DFT results

## LaAgNiZn (space group R3m)
DFT (r2SCAN) results
density: 7.589 g/cc
mean NN distance: 2.683 angstrom
unit-cell parameter a: 4.350 angstrom
unit cell dimension c: 14.86 angstrom
Ag-site bond length averaged over the 10 nearest neighbours: 2.878 angstrom

## Ga3Al2P2Sb3 (space group R3m), +2.25% shear strain between [11-20] and [1-100]
PET-OMat-S (machine-learned potential) results
elastic strain energy: 1.397 meV/atom
shear stress component: 0.769 GPa